Calculated properties

r2SCAN+rVV10 gives P42/nmc tetragonal HfO2, Co on 9.38% of cation sites, compensating O vacancies on 4.69% of O sites (stress-free, one quasi-random Hf29Co3O61 cell) (remark: the tetragonal cell is distorted, and is tetragonal only on average) a mean qB(Co) of 1.36 e, a mean qB(Hf) of 2.73 e and a mean qB(O) of -1.36 e. r2SCAN+rVV10 gives Co-doped Pbcn Hf0.5Zr0.5O2 (3.12 cat.% Co) with compensating O vacancies on 1.56% of O sites (stress-free, one quasi-random Zr16Hf15CoO63 cell) a mean qB(Co) of 1.38 e, a mean qB(Hf) of 2.73 e, a mean qB(Zr) of 2.69 e and a mean qB(O) of -1.36 e.